Simulation summary

ZrTe₂S(103̄) slab (P2₁/m, no. 11) by rev-vdW-DF2 => E_surf 0.28 J/m2
Hf₃CuO(001) slab (Cmcm, no. 63) by r2SCAN+rVV10 => E_surf 2.21 J/m2
Hg₈Cd₃TiTe₁₂(101) slab (P1, no. 1) by r2SCAN+rVV10 => E_surf 0.33 J/m2
TiTaMo(201̄) slab (C2/m, no. 12) by r²SCAN => E_surf 2.45 J/m2
Ni₂HfSb(101̄0) slab (P6₃/mmc, no. 194), no spin by r2SCAN+rVV10 => E_surf 2.04 J/m2
MgRuGe(001) slab (P4/nmm, no. 129) by r2SCAN+rVV10 => E_surf 0.96 J/m2
ordered AgIn₀.₅Ga₀.₅Te₂(101) slab (I4̄, no. 82) by r²SCAN => E_surf 0.30 J/m2
CaPbTe2 (P4/mmm), (001) surface by r2SCAN+rVV10 => E_surf 0.40 J/m2
BeSiAs₂(210) slab (Pna2₁, no. 33) by r2SCAN+rVV10 => E_surf 1.09 J/m2
Pb16Zn4Ti4Nb7SbO48 (Cm), (001) surface by r²SCAN => E_surf 0.80 J/m2
Mg₂AgGa₃(111) slab (Pmm2, no. 25) by r²SCAN => E_surf 0.69 J/m2
ordered ZnTe₀.₈Se₀.₂(132) slab (I4̄, no. 82) by r2SCAN+rVV10 => E_surf 0.46 J/m2